DFT results

| Compound | System | Method | Remark | Minimum Br-Y distance between adsorbate Br and surface Y [Å] | Largest change in Br-H bond length on adsorption [Å] |
|---|---|---|---|---|---|
| HBr adsorbed on hydroxylated bixbyite Y2O3(111), with 3.1 bridging OH per nm² | coverage 0.52 per nm², intact | r²SCAN+rVV10 | at best metastable, as a reacted form is lower in r2SCAN+rVV10 | 3.33 | 0.010 |